Calculated properties

With HSE06@PBE, we obtain for a sheet of BiSbTe3 (space group P21/m) (2 layers) a CBM depth below vacuum of 4.17 eV.

Calculations on Cu (space group Fm-3m) with LAK yield a calculated energy band gap of 0.00 eV. Measurements on it find a band gap of 0 eV (a metal, no gap).

With HSE06 hybrid DFT, we obtain for zinc-blende AlP(1 1 0) surface (7.8 Å film) a calculated energy band gap of 2.17 eV. Measurements on bulk AlP (zincblende, F-43m) find a band gap of 2.45 eV (298 K, indirect).

Calculations on a (11-20)-oriented film of LaCuO2 (about 8 Å thick, with Y for the outermost La) with HSEsol yield a calculated smallest valence-to-conduction band gap at the same k-point of 3.782 eV.

Calculations on a neutral oxygen monovacancy (2-fold site) in In2Mn2O7 (space group Fd-3m) (44-atom cell, from the pure elements) with revTPSS (remark: doubtful: it includes the strain energy of another functional's geometry) yield a formation enthalpy of 2.83 eV.

Calculations on TlGaAlP3(0 1 0) surface (space group Imm2) (4.0 Å film) with GGA-PBE yield a surface energy γ of 0.51 J/m^2.

With DFT-LDA, we obtain for a neutral lanthanum monovacancy in KLaTi2O6 (space group P4/mmm) (40-atom cell) (remark: doubtful: the moment doesn't fit the electron count, so bands are partly filled on this k-mesh) a calculated largest gap near EF of 2.131 eV and a calculated electronic gap between occupied and empty levels of 0.000 eV.

With vdW-DF2, we obtain for a neutral sulfur monovacancy (site 2 of 3) in Hf3TiS8 (space group P2/m) (24-atom cell, from the pure elements) (remark: doubtful: it includes the strain energy of another functional's geometry) a formation enthalpy of 2.86 eV.

With GGA-PBEsol, we obtain for a neutral C vacancy in Mg3CTe (space group Pm-3m) (35-atom cell) an average outward breathing displacement of the defect's nearest neighbours of 0.059 Å and a maximum atomic displacement in the host lattice of 0.095 Å.

Calculations on In2AlAs2Sb (space group Imm2) with PBE+D3 (remark: doubtful: it includes the strain energy of another functional's geometry) yield an E_form of -0.24 eV atom⁻¹.

With GGA-PBEsol, we obtain for HfZrN2(1 1 0) surface (space group P4/mmm) (9.1 Å film) a DOS near EF (about ±0.2 eV) of 0.402 states/eV per atom.

With HSE06 hybrid DFT, we obtain for InGaAlSb3(11-20) surface (space group P3m1) (4.4 Å film) an IP of 5.34 eV.

Calculations on InAl2P2As (space group Imm2) with GGA-PBEsol yield a B0 of 76 GPa.

Calculations on a sheet of In10AlGaTe12 with AM05 yield a conduction-band effective mass of 0.17 m_0.

With HSE06 hybrid DFT, we obtain for a 2D sheet of berndtite (SnS2) (space group P-3m1) (3 layers) a calculated smallest valence-to-conduction band gap at the same k-point of 2.557 eV. When bulk SnS2 (CdI2 type, P-3m1) is measured, the smallest direct gap is 2.88 eV (single crystal, forbidden direct transitions, optical absorption).

With PET-OMat-S+D3(BJ) (machine-learned potential), we obtain for a sheet of W2MoS4Se2 (space group Cm) (1 layer) an energy of cleavage of 0.53 J/m^2.